Crystal; Space group; Functional; Remark; ΔE relative to P63mc (form 1) [meV atom⁻¹]
rocksalt SiC; #225; DFT (LDA); doubtful: it includes the strain energy of another functional's geometry; 693.6